Simulation summary

Task: estimate the GW (G0W0@r2SCAN) result for the (101̄0) surface plane of hexagonal Al₂As₃Ga [P6₃mc] (3.5-Å-thick slab).
Answer: calculated band gap 3.88 eV

Q: What does DFT-PBEsol give for trigonal C₃N₄Nb₄W₃ [P3m1]?
A: The density of states within about 0.4 eV of the Fermi level is 0.194 states/eV per atom, the shear modulus (Hill average) is 234.7 GPa, the Young's modulus (Hill average) is 577.2 GPa, the elastic constant C11 is 642.8 GPa, the elastic constant C12 is 221.6 GPa and the elastic constant C13 is 160.3 GPa.